First-principles data

Cu2InGaO4 (P-3m1) / DFT-r2SCAN / lowest optical phonon frequency at Γ (imaginary shown as negative): 44.48 cm^-1